{"compound": "reaction CH3CH(CH3)OH* → CH3C(CH3)OH* + H* on Rh(111) precovered with 1.3 hfac per nm²", "system": "1.57 nm² cell, hfac: hexafluoroacetylacetonate", "method": "optB88-vdW//rev-vdW-DF2", "remark": "the same calculation in rev-vdW-DF2 missed its lab check on clean surfaces' barriers; the clean surface's cell may differ in width", "energy of the transition state less that on the clean surface, both relative to the gas [eV]": -0.36}
{"compound": "interfacial Mo in the Cu(111)/Ti-TiN(111) coincidence interface (Ti-terminated TiN)", "system": "area per solute 0.66 nm², supercell with 4:3 surface cells, rotation angle 30°, in-plane strains in TiN of -2.4% and -2.4%", "method": "r²SCAN", "remark": "not checked against measurements; an idealized interface, with no sites tried inside the TiN; the conductor would break within itself first", "free-surface segregation energy from a substitutional site in bulk Cu (negative if bound) (solute on the Cu fracture surface) [eV]": 0.03}
{"compound": "gas-phase reaction Sn(CH3)2Cl2 + HCl → Sn(CH3)Cl3 + CH4", "method": "ωB97X-D3(BJ)", "reaction entropy at 298 K and 1 bar [J/(mol K)]": -13.0, "zero-point contribution to the reaction enthalpy [kJ/mol]": 7.9}
{"compound": "a free-standing (011) film of 8 cation layers cut from polar orthorhombic (Pca21) Hf0.5Zr0.5O2", "system": "polar axis c, Hf and Zr in alternate planes, at -3% biaxial strain, with 1 × (OH⁻ added on the positive face and H⁺ added on the negative face) per 35 Å² cell", "method": "LDA on r2SCAN+rVV10 geometries", "remark": "not checked against measurements; the bare film is only metastable; it may have no barrier to the lower form; only metastable", "energy change from the bare film (per pair of charges put on the faces, taking up H2O, negative if favorable) [eV]": -4.587}
{"compound": "AlH(hfac) adsorbed on Al/Cu-terminated θ-CuAl2(101)", "system": "hfac: hexafluoroacetylacetonate", "method": "rev-vdW-DF2", "shortest bond from adsorbate Al to surface Cu [Å]": 2.40, "shortest bond from adsorbate Al to surface Al [Å]": 2.95, "shortest bond from adsorbate O to surface Al [Å]": 1.96, "shortest bond from adsorbate C to surface Al [Å]": 2.14, "Al-H bond length within the adsorbate [Å]": 1.58, "longest Al-O bond length within the adsorbate [Å]": 1.88}
{"compound": "the (-201) surface of β (C2/m) Ga2O3", "system": "with water at a chemical potential of -1.5 eV from a free molecule's energy at 0 K, lowest termination found", "method": "r2SCAN+rVV10", "remark": "this method missed its lab check", "surface energy [J/m²]": 1.20}
{"compound": "bixbyite yttrium(III) oxide", "system": "F_{O}-Al_{Y} complex, charge -1, on the Y site with 6 O at 2.25 to 2.33 Å, atom: F with 3 Y at 2.26 to 2.38 Å and 2 O at 2.82 to 2.83 Å, part of the defect", "method": "HSE06 ΔSCF on r2SCAN geometries", "remark": "such values missed their lab check, which had only other elements", "core-level F 1s binding-energy shift (relative to F on O's site at charge +1) [eV]": -1.18}
{"compound": "NH2-terminated α-cristobalite SiO2(101) at 4.9 NH2 nm⁻²", "system": "etch step (*O)3Si(NH2) + HF(g) + HF(g) → (*O)3SiF + HF(g) + NH3(g) (HF replacing NH2, with a second HF as the proton's relay), periodic slab with a lateral area of 1.63 nm²", "method": "r2SCAN+rVV10", "remark": "not checked against measurements; the surface is metastable, as it has a lower form", "co-adsorption energy of both molecules before reaction (negative if bound) [eV]": -1.53, "reaction energy (from the separated reactants to the separated products) [eV]": -0.71, "reaction energy (from the separated reactants to the separated products, at the best site found) [eV]": -0.85, "reaction energy (from the separated reactants to the adsorbed products, before desorption) [eV]": -1.60, "desorption energy of both gaseous products [eV]": 0.89}
{"compound": "diffusion of the pair of substitutional Al and a vacancy on Ta sites along the (10-13) twin boundary in WC-type TaN", "method": "r²SCAN", "remark": "not checked against measurements", "migration barrier (along [1-210]) [eV]": 2.51, "migration barrier (along [30-3-2]) [eV]": 4.99}
{"compound": "SiH3SiH2/Mo(321) with 1.8 acac nm⁻² preadsorbed", "system": "1.67 nm² cell, acac: acetylacetonate", "method": "RPBE//rev-vdW-DF2", "remark": "the same calculation in rev-vdW-DF2 missed its lab check on clean surfaces; an adsorbate has partly split; an adsorbed state may be short-lived; the layer has a lower arrangement that the search missed; the clean surface was searched harder than the layer; the clean surface's cell may differ in width", "change in adsorption energy from the clean surface (positive if weaker) [eV]": 1.44}
{"compound": "the reaction CH3CH(CH3)OH* → CH3CH(CH3)O* + H* on Ir(111) precovered with 2.9 CH2CHCH2 per nm²", "system": "1.03 nm² cell", "method": "r2SCAN+rVV10//rev-vdW-DF2", "remark": "the same calculation in rev-vdW-DF2 missed its lab check on clean surfaces' barriers; the layer rearranges into a higher form than its reference, and a lower one may exist", "activation barrier from the adsorbed reactant [eV]": 0.55}
{"compound": "surface reaction SiH3CH3* → CH3* + SiH3* over Si-terminated tetragonal MoSi2(112) pre-covered by 6.5 Br atoms per square nanometre", "system": "simulation cell of 1.24 nm² in the surface plane", "method": "harmonic transition-state theory on optB88-vdW//rev-vdW-DF2", "remark": "the same calculation in rev-vdW-DF2 missed its lab check on clean surfaces' barriers; the surface itself rearranges; the layer rearranges into a higher form than its reference, and a lower one may exist; the layer has a lower arrangement that the search missed", "log10 of the backward rate constant in s⁻¹ (300 °C, per site at unit coverages)": -11.4}
{"compound": "amorphous InGaZnO4 (a-InGaZnO4)", "system": "O atom (bonded to 1 In, 1 Ga and 1 Zn; 2.52 Å from the defect) at an O vacancy holding one H (charge -1; as H on metal; the missing O was bonded to 2 Ga and 1 Zn; nearest metals Ga at 1.4 Å, Zn at 1.9 Å, Ga at 2.3 Å, Ga at 3.0 Å and Zn at 3.4 Å)", "method": "r²SCAN", "remark": "not checked against measurements; a learned potential made the glass; it may ionize in a larger cell; metals trap two of the electrons, and in HSE06 such forms are almost never as stable as charge +1; without the cell's charged background, about 0.2 eV higher per unit of positive charge; with the core hole its sign may differ", "initial-state O 1s binding-energy shift (relative to its element's mean in the defect-free film) [eV]": -0.45, "initial-state O 1s binding-energy shift (relative to the same atom without the defect) [eV]": -0.30}
{"compound": "Al(CH3)2Cl(ads) → Al(CH3)2(ads) + Cl(ads) on RuAl(100) (Al termination, F precoverage 13.0 nm⁻²)", "system": "simulation cell of 1.07 nm² in the surface plane", "method": "optB88-vdW//rev-vdW-DF2", "remark": "the same calculation in rev-vdW-DF2 missed its lab check on clean surfaces' barriers; the surface itself rearranges; the layer rearranges into a higher form than its reference, and a lower one may exist; an adsorbed state may be short-lived", "activation barrier from the adsorbed reactant [eV]": 0.44}
{"compound": "a-Si3N4 with NH2 and NH surface densities of 4.3 and 4.3 nm⁻²", "system": "gain peak (mostly the antisymmetric N-H stretch of weakly hydrogen-bonded NH2 bonded to Hf and Si) in the infrared difference spectrum (after less before, reacting groups only, field normal to the surface, 20 cm-1 line width) of the step N-H* + HfCl4 → N-HfCl3* + HCl, lateral cell size 1.2 nm²", "method": "r2SCAN+rVV10", "remark": "such values missed their lab check in r2SCAN+rVV10; one small patch, and a learned potential made the glass; the product may have lower forms", "harmonic wavenumber [cm-1]": 3533}
{"compound": "GaN (gallium(III) nitride)", "system": "Sn_{Ga}-Li_{Ga} complex, charge 0, spin 1/2, about C1 symmetry, nucleus: Ga with 4 N at 1.94 to 1.95 Å, 3.51 Å from the atom with the most spin", "method": "PBEsol on HSE06 geometries", "remark": "the isotropic part lacks core polarization", "isotropic ⁶⁹Ga hyperfine coupling a [MHz]": -13.9, "axial ⁶⁹Ga hyperfine coupling b (A∥ = a + 2b) [MHz]": 0.49}
{"compound": "TiC (titanium monocarbide)", "space_group": "Fm-3m", "system": "interstitial Cl (Cl_{i}) diffusion, in its equilibrium configuration Cl kicks out a host C atom and occupies its site", "method": "RPBE + harmonic transition-state theory on rescaled r2SCAN geometries and vibrations", "remark": "not checked against measurements; the lowest interstitial has a host atom off its site, which may take a high barrier to reach; the small cell strains the saddle, raising its energy; a lower path may have been missed; most of the impurity would be trapped at vacancies, so a measured diffusivity would be lower", "log10 of the diffusivity in m²/s (100 °C)": -75.5, "log10 of the diffusivity in m²/s (400 °C)": -44.7, "log10 of the diffusivity in m²/s (800 °C)": -30.5, "activation energy of diffusion (Arrhenius slope at 400 °C) [eV]": 5.11, "log10 of the diffusion prefactor D0 in m²/s (400 °C)": -6.5}
{"compound": "a 5-atom Zn cluster on bare Si(100), with buckled dimers (p(2×2))", "system": "unreacted with the surface", "method": "r2SCAN+rVV10", "remark": "this method missed its lab check", "energy of the heaped or upright form less the flat-lying form [eV]": 0.82}
{"compound": "initially bare MgO(100), then modified (O replaced by 2 F: 2.8 per nm²)", "system": "recoil ejection of F from the surface, kick along the outward normal to the F atom, which has 4 F-Mg bonds to the surface and lies 2.01 Å below the highest atom, 1.41 nm² cell at 0 K", "method": "PBEsol on r2SCAN geometries", "remark": "not checked against measurements", "frozen-atom removal energy (to take neutral F far away with every atom frozen) [eV]": 7.72}
{"compound": "Cu (copper)", "space_group": "Fm-3m", "system": "Ni-Cl complex formed by replacing two Cu atoms with one Ni and one Cl, separated by 3.72 Å, their lattice sites by 3.57 Å, 4 host atoms adjacent to both, 108-site supercell", "method": "r²SCAN", "change in the relaxation volume on pairing [Å³]": 0.0, "largest displacement of a host atom [Å]": 0.10, "Bader charge of Ni [e]": -0.08, "shortest Ni-Cu distance [Å]": 2.50, "displacement of Ni off the lattice site [Å]": 0.04, "Bader charge of Cl [e]": -0.61}
{"compound": "single Si vacancy in the near-interface region of HfSiO4 on (001)-oriented Si", "system": "interface 1: upper (001) face of Si next to HfSiO4, distance into Si: 4.6 Å, site coordination: 4 Si", "method": "HSE06", "remark": "one site in one model; shallow levels aren't counted; a nearby site is lower; a lower state of another sort isn't counted", "stable charge with the Fermi level at the VBM of Si [e]": 1, "stable charge with the Fermi level at the CBM of Si [e]": -2}
{"compound": "Ga-Zn-O in the amorphous phase (Ga:Zn at. ratio 5:1)", "system": "Ga atom (neighbours O at 1.84, 1.89 and 1.90 Å; H at 1.53 Å; nearest metal Zn at 2.83 Å; 1.53 Å from the defect) at an O vacancy holding one H (charge +1; as H on metal; the missing O was bonded to 3 Ga; nearest metals Ga at 1.7 Å, Ga at 2.7 Å, Ga at 2.8 Å, Ga at 3.1 Å and Ga at 3.4 Å)", "method": "LAK on r2SCAN geometries", "remark": "such values missed their lab check; a learned potential made the glass", "quadrupole coupling C_Q of ⁷¹Ga [MHz]": -29.4, "field-gradient asymmetry η": 0.47}
{"compound": "W2N", "space_group": "I41/amd", "system": "free-standing 0.75 nm thick (101) film, 12 atomic layers, both faces W-terminated and cut 0.94 Å above the next N/W layer, 300 K, current along [010]", "method": "r²SCAN", "remark": "not checked against measurements; magnetic here, unlike the bulk, perhaps spuriously; functionals differ widely on its moments; another spin state competes", "ballistic conductance per width [G₀/nm]": 5.15, "ballistic conductance per cross-sectional area [×10¹⁵ S/m²]": 0.529, "ratio to the bulk's ballistic conductance per area": 0.602, "ratio to the bulk's conductivity (at the same constant relaxation time)": 0.407, "share of the ballistic conductance in the majority spin channel [%]": 47}
{"compound": "MoS2 monolayer with S partially exchanged for Cl (2.9 × 10¹⁴ cm⁻²)", "system": "recoil ejection of MoCl from the surface, MoCl (bridging ligands included) given a 14.76 eV kick normal to and out of the surface, 4 Mo-S, 1 Mo-Cl and 2 Cl-Mo bonds to the surface, Mo lying 1.90 Å below the top atom, 1.40 nm² lateral cell, 0 K, one MD run", "method": "r2SCAN molecular dynamics", "angle of its flight from the normal (as the MoClS comes clear) [degrees]": 11, "kinetic energy of its lateral motion (as the MoClS comes clear) [eV]": 0.03, "kinetic energy of its rotation and vibration (as the MoClS comes clear) [eV]": 0.58, "kinetic energy of the slab (as the MoClS comes clear) [eV]": 2.62, "largest displacement in the slab (as the MoClS comes clear) [Å]": 0.79}
{"compound": "Si–Si bond rupture in aqueous medium with HF2⁻ as the etching species (silicon represented by the cluster Si(OH)3–Si(SiH3)3)", "system": "3 added explicit waters, c(etchant) = 1 mol/L, along the associative path", "method": "ωB97M-V/SMD//B3LYP-D4", "remark": "this method missed its lab check", "Gibbs energy of the product complex relative to the separated reactants (25 °C) [kJ/mol]": -97.1}
{"compound": "2-atom iron nucleus on the surface of monolayer WS2", "system": "no reaction with the surface", "method": "PBEsol", "remark": "the same calculation in r2SCAN+rVV10 missed its lab check; rests on an intact structure that is metastable against reacting with the surface", "energy of the heaped or upright form less the flat-lying form [eV]": 0.73}
{"compound": "4H-carborundum", "system": "Al_{C}, 4H polytype, Al on the hexagonal C site and relaxed off it, resembling an interstitial next to a vacancy, q = +3, 2 unpaired electrons, carrier scattering excluded, 1e20 defects/cm³", "method": "PBEsol (partly with r2SCAN force constants) + T-matrix and Boltzmann transport", "remark": "the same calculation in r2SCAN missed its lab check on dopants that give free carriers; the defect's scattering is probably a little low; leaves out scattering by the defect's spin or reorientation; from a small supercell, whose images affect the defect strongly", "mean phonon-defect scattering rate (2 THz) [ns⁻¹]": 2.5, "mean phonon-defect scattering rate (3 THz) [ns⁻¹]": 43, "mean phonon-defect scattering rate (4 THz) [ns⁻¹]": 210, "mean phonon-defect scattering rate (6 THz) [ns⁻¹]": 280, "mean phonon-defect scattering rate (8 THz) [ns⁻¹]": 210, "mean phonon-defect scattering rate (12 THz) [ns⁻¹]": 200}
{"compound": "InN(0001) with H background coverage around the reaction site", "system": "reaction SiH2(g) + NH2* → NH(SiH3)* (insertion in a surface bond) at a surface In atom, fractional H surface coverage 0.75, In-H at a neighbouring site, slab supercell with 1.30 nm² surface area per side", "method": "r2SCAN+rVV10", "remark": "not checked against measurements; a higher saddle may lie on the way; a structure isn't fully relaxed; the surface rearranged as it relaxed", "transition-state energy (relative to the separated reactants) [eV]": -0.49}
{"compound": "rutile germanium oxide", "system": "Mo_{Ge}, charge +1, spin 1/2, about D2h symmetry, nucleus: O with 2 Ge at 1.89 to 1.94 Å and 1 Mo at 1.94 Å, 1.94 Å from the atom with the most spin, mean of 4 alike", "method": "r2SCAN on HSE06 geometries", "quadrupole coupling eQVzz/h of ¹⁷O [MHz]": 3.53, "net spin on the atom (in its Voronoi cell) [electrons]": 0.023}
{"compound": "CoSi2(111) (bare, Si-Co-Si termination)", "system": "surface Si atom (bonded to 3 Co and 3 Si, and to Cl and Mo of the adsorbate; 0.1 Å below the adsorbate-free surface's top heavy atom) beside intact adsorbed MoOCl4, adsorbate coverage of 0.91 per nm²", "method": "r2SCAN+rVV10", "remark": "partly dissociated, with a bond stretched by over 18%; at best metastable, as a reacted form is lower", "shortest bond length Si-Co [Å]": 2.20, "longest bond length Si-Co [Å]": 2.30, "shortest bond length Si-Si [Å]": 2.54, "longest bond length Si-Si [Å]": 2.57, "bond length Si-Cl (to the adsorbate) [Å]": 2.32, "bond length Si-Mo (to the adsorbate) [Å]": 2.61}
{"compound": "amorphous 1:1:4 indium-gallium-zinc oxide", "system": "Ga atom (bonded to 4 O; 2.76 Å from the defect) at interstitial H (charge -1; as a hydroxyl; nearest metals Zn at 2.3 Å, Zn at 2.7 Å, Zn at 2.7 Å, Ga at 2.8 Å and In at 2.8 Å)", "method": "r²SCAN", "remark": "not checked against measurements; a learned potential made the glass; metals trap two of the electrons, and in HSE06 such forms are almost never as stable as charge +1; includes a lasting rearrangement of the glass; without the cell's charged background, about 0.2 eV higher per unit of positive charge; with the core hole its sign may differ", "initial-state Ga 1s binding-energy shift (relative to its element's mean in the defect-free film) [eV]": 0.01, "initial-state Ga 1s binding-energy shift (relative to the same atom without the defect) [eV]": -0.16}
{"compound": "ordered Mg0.5Zn0.5Se", "space_group": "P-4m2", "system": "As_{Se}, alloy with ordered site occupancies, growth conditions best suited to forming the defect, μ_As − μ_As(elemental) = -0.2 eV, μ_Se − μ_Se(elemental) = -1.46 eV", "method": "r2SCAN+rVV10 with HSE06 band edges", "remark": "not checked against measurements", "formation energy with Fermi level at valence band top (charge +3) [eV]": 0.86, "formation energy with Fermi level at valence band top (charge +2) [eV]": 0.91, "formation energy with Fermi level at valence band top (charge +1) [eV]": 1.10, "formation energy with Fermi level at valence band top (charge 0) [eV]": 1.36, "formation energy with Fermi level at valence band top (charge -1) [eV]": 2.59, "formation energy with Fermi level in mid gap [eV]": 1.12}